DFT results

compound & method & remark & result \\
\hline
Fm-3m Au (111) covered by Pm-3m YPt3 (111) & r²SCAN+rVV10 & - & separation work 3.05 J/m^2; closest atomic contact across the interface 2.87 Å; CPD -0.758 eV \\
Im-3m Na(110) on Cmcm Nb2B3(111), fit 4 & r²SCAN+rVV10 & - & separation work 1.39 J/m^2; closest atomic contact across the interface 2.65 Å; CPD -1.40 eV \\
Pm-3m BaSnO3 (100) covered by P-3m1 TiS2 (0001) & r²SCAN+rVV10 & - & separation work 0.533 J/m^2; closest atomic contact across the interface 2.80 Å; interfacial dipole 0.0697 eV \\
C2/m Al2O3(100) on Fm-3m CaTe(100) & r²SCAN+rVV10 & - & separation work 0.313 J/m^2; closest atomic contact across the interface 2.92 Å; interfacial dipole -0.276 eV \\
R-3 MgPdF6 (01-12) covered by Pbcn W2C (010) & r²SCAN+rVV10 & this method failed a lab check: work of separation & separation work 4.75 J/m^2 \\
I-42d CuPN2 (100) covered by P63mc PbI2 (0001) [4H polytype] & r²SCAN+rVV10 & - & separation work 0.206 J/m^2; closest atomic contact across the interface 2.54 Å; interfacial dipole -0.865 eV \\
F-43m ZnTe(100) on Fm-3m GeTe(100), fit 2 & r²SCAN+rVV10 & - & separation work 0.568 J/m^2; closest atomic contact across the interface 2.92 Å; interfacial dipole 0.276 eV \\
P63/mmc TaS2(0001) on P-1 Ca2V2O7(001) & r²SCAN+rVV10 & this method failed a lab check: work of separation & separation work 0.348 J/m^2 \\
R-3c Ba3W2O9 (11-23) covered by F-43m SiC (110) & r²SCAN+rVV10 & - & separation work 1.58 J/m^2; closest atomic contact across the interface 1.60 Å; interfacial dipole 1.96 eV \\
Pnma GdScO3(100) on Pnma YScO3(100) & r²SCAN+rVV10 & - & separation work 3.28 J/m^2; closest atomic contact across the interface 2.09 Å; interfacial dipole 0.00112 eV \\
C2/m Gd3BiO3 (20-1) covered by Fm-3m CeO2 (111) & r²SCAN+rVV10 & - & separation work 1.77 J/m^2; closest atomic contact across the interface 2.19 Å; interfacial dipole -0.273 eV \\
Cmcm ZrGe2(021) on Fm-3m TaN(100) & r²SCAN+rVV10 & - & separation work 1.65 J/m^2; closest atomic contact across the interface 2.53 Å; CPD 1.63 eV \\
Fm-3m Na2S (110) covered by P212121 KAs (001) & r²SCAN+rVV10 & - & separation work 0.341 J/m^2; closest atomic contact across the interface 2.94 Å; interfacial dipole -0.663 eV \\
P-6m2 WC (10-10) covered by Pm-3m Sc3InN (100) & r²SCAN+rVV10 & - & separation work 3.63 J/m^2; closest atomic contact across the interface 2.21 Å; CPD -2.04 eV \\
TiN (001) with a Mo (110) overlayer & r²SCAN+rVV10 & - & ideal work of separation (W_sep) 2.71 J/m^2; W_ad (capped at 2γ_metal) 2.71 J/m^2; contact angle θ 101 degrees; metal–substrate distance 2.31 Å \\
Fm-3m BaS (100) covered by Fm-3m Pd (100) & r²SCAN+rVV10 & this method failed a lab check: work of separation & separation work 1.51 J/m^2 \\
Fm-3m Pd (111) covered by P63/mmc Zn (0001) & r²SCAN+rVV10 & - & separation work 3.32 J/m^2; closest atomic contact across the interface 2.42 Å; CPD -1.03 eV \\
P42/mnm MgF2 (110) covered by P42/mbc PdSe (110) & r²SCAN+rVV10 & - & separation work 0.174 J/m^2; closest atomic contact across the interface 2.80 Å; interfacial dipole -0.426 eV \\
I41/a ZrGeO4(001) on Fm-3m Rb2TeCl6(100) & r²SCAN+rVV10 & - & separation work 0.312 J/m^2; closest atomic contact across the interface 2.82 Å; interfacial dipole 1.60 eV \\
R-3c Al2O3 (0001) covered by Fm-3m LuN (100) & r²SCAN+rVV10 & - & separation work 2.00 J/m^2; closest atomic contact across the interface 1.85 Å; interfacial dipole 0.428 eV \\
Pnma CaTiO3(100) on Cmc21 Si2N2O(110) & r²SCAN+rVV10 & - & separation work 1.56 J/m^2; closest atomic contact across the interface 1.67 Å; interfacial dipole -1.12 eV \\
Fm-3m Au(111) on P6422 TaSi2(10-11) & r²SCAN+rVV10 & - & separation work 2.78 J/m^2; closest atomic contact across the interface 2.41 Å; CPD 0.578 eV \\
I41/amd ThCl4(001) on I4/mmm Sr3Ti2O7(001) & r²SCAN+rVV10 & - & separation work 0.925 J/m^2; closest atomic contact across the interface 2.07 Å; interfacial dipole 2.63 eV \\
Pnma IrSi (010) covered by I4/mmm Pt2Si (112) & r²SCAN+rVV10 & - & separation work 3.32 J/m^2; closest atomic contact across the interface 2.40 Å; CPD 0.350 eV \\